GGA-PBEsol predicts that W substituting for Nb in NiNbP2 (P63/mmc) (1 in 8) has a substitution energy of 1.00 eV. N12 gives lead replacing tin (site 1 of 3) in Sn3GeSi6 (No. 8) (on 1 of 9 sublattice sites) a substitution energy of 0.83 eV.